Simulation summary

GGA-PBE gives the (001) surface of monoclinic HfO2 (P21/c) (10.5 Å film) a computed band gap of 4.29 eV. Experiment gives bulk HfO2 (monoclinic, P21/c) a band gap of 6.0 eV (approximate).